Simulation summary

We ran r²SCAN on chalcopyrite MgSiAs2 and found that its ΔE_f is -0.4 eV/atom.
When the thorium iridium boride ThIr3B2 (space group P6/mmm) is calculated with GGA-PBEsol, the ΔE_f is -0.7 eV/atom.
We ran r²SCAN on the zinc scandium nitride ZnSc3N2 (space group P6_3/mmc) and found that its ΔE_f is -1.5 eV/atom.
When the lutetium indium oxide LuInO3 (space group P6_3cm) is calculated with r2SCAN+rVV10, the ΔE_f is -2.9 eV/atom.
We ran r²SCAN on γ-MgH2 (space group Pbcn) and found that its ΔE_f is -0.3 eV/atom. When MgH2 (P42/mnm) is measured, the formation enthalpy is -75.3 kJ/mol (298.15 K).
We ran HSE on ZnCN2 (space group I-42d) and found that its ΔE_f is -0.1 eV/atom.
We ran r2SCAN+U on SrMgMn(PO4)2 (space group P-1) and found that its ΔE_f is -2.9 eV/atom.
When the strontium cadmium nitride Sr4Cd2N (space group I4_1/amd) is calculated with r²SCAN, the ΔE_f is -0.5 eV/atom.
When the silver cadmium indium selenide AgCd2InSe4 (space group Cm) is calculated with r2SCAN+rVV10, the ΔE_f is -0.6 eV/atom.
We ran r²SCAN on intermetallic W3Mo (space group Fm-3m) and found that its ΔE_f is 0.0 eV/atom.
We ran r2SCAN+rVV10 on the scandium indium sulfide ScIn2S4 (space group R-3m) and found that its ΔE_f is -1.1 eV/atom.
When Sn5SbTe4 (space group I4/mmm) is calculated with optB86b-vdW, the ΔE_f is -0.2 eV/atom.
We ran r²SCAN on CrVO4-type TiPO4 and found that its ΔE_f is -2.8 eV/atom.
We ran r²SCAN on intermetallic HfZnAl2 (space group P4/mmm) and found that its ΔE_f is -0.4 eV/atom.
When the manganese zinc carbide Mn2ZnC (space group P6_3/mmc) is calculated with r²SCAN, the ΔE_f is -0.1 eV/atom.
When ψ-Au3In2 is calculated with vdW-DF-cx, the ΔE_f is -0.1 eV/atom.
We ran rev-vdW-DF2 on orthorhombic GeS and found that its ΔE_f is -0.3 eV/atom. When it is measured, the formation enthalpy is -69 kJ/mol (298 K).
We ran r²SCAN on the calcium tin oxide CaSn2O5 (space group Pbam) and found that its ΔE_f is -2.2 eV/atom.
When Pb3Zn3V2TeO14 (space group P321) is calculated with r2SCAN+rVV10, the ΔE_f is -1.9 eV/atom.
When the yttrium zirconium antimonide Y3Zr2Sb3 (space group P6_3/mcm) is calculated with r2SCAN+rVV10, the ΔE_f is -1.0 eV/atom.
We ran r²SCAN on the barium calcium oxide BaCaO2 (space group Pnma) and found that its ΔE_f is -2.9 eV/atom.
We ran r2SCAN+rVV10 on Pb2BiTe2Se2 (space group C2/m) and found that its ΔE_f is -0.4 eV/atom.
We ran r²SCAN on the hafnium beryllium nitride Hf3BeN (space group Cmcm) and found that its ΔE_f is -0.9 eV/atom.
When Th5GeAs4 (space group Immm) is calculated with r²SCAN, the ΔE_f is -1.5 eV/atom.